- monoclinic Ga4 O8 Ti1 (C2/m, No. 12), under 6 GPa: DFT-HSE06 calculated band-gap energy 4.40 eV
- rhombohedral Mg1 Mn1 Ru2 (R-3m, No. 166): HSE12s calculated band-gap energy 0.00 eV
- tetragonal Ba1 O6 Sb4 (P4/mmm, No. 123): DFT (LDA) calculated band-gap energy 0.00 eV
- trigonal Pt2 S4 Se2 Sn1 (P3m1, No. 156), under biaxial strain of +1.5% in the (0001) plane: r2SCANh calculated band-gap energy 1.15 eV
- trigonal ordered Ti0.8Zr0.2Te2 (P-3m1, No. 164): HSE06+D3(BJ) calculated band-gap energy 0.00 eV
- trigonal Au3 Co3 In5 Pd1 (P3m1, No. 156): DFT-HSE06 calculated band-gap energy 0.00 eV
- orthorhombic Co1 Mn1 Ti6 (Cmmm, No. 65): DFT (LDA) calculated band-gap energy 0.00 eV
- Y4Zn3Ga (R-3m), +3.6% uniaxial strain along [1-100], other dimensions held: DFT (LDA) calculated band-gap energy 0.00 eV